Simulation summary

Q: What does PBEsol+DMFT at 600 K with a fixed double counting, paramagnetic give for Gd2MnFeC4 [No. 6] (double counting: fixed, kelvin: 600)?
A: The DMFT-calculated electronic gap of the paramagnet is 0.0 eV, the DMFT local moment m_loc on long timescales is 1.8 Bohr magnetons and the instantaneous on-site magnetic moment m_inst (DMFT) is 2.56 Bohr magnetons.

Task: estimate the PBEsol+DMFT at 600 K, paramagnetic result for KCo4O8 [No. 87] (double counting: following, kelvin: 600).
Answer: DMFT-calculated electronic gap of the paramagnet 0.0 eV, DMFT mass enhancement 1.8, coefficient of the T-linear electronic heat capacity per formula unit in DMFT 97.5 mJ/(mol K²), maximum single-axis long-lived local moment of the paramagnetic phase from DMFT 0.5 Bohr magnetons and largest single-axis instantaneous local moment from dynamical mean-field theory 1.46 Bohr magnetons